Computed values

| crystal | system | functional | remark | polar displacement of the metals along the metal-oxygen chain axis [Å] |
|---|---|---|---|---|
| single NbOCl$_2$ sheet adopting the NbOI$_2$ crystal structure | at +2% biaxial strain, relaxed from a polar start | LDA | the same calculation in r2SCAN+rVV10 missed its lab check | 0.137 |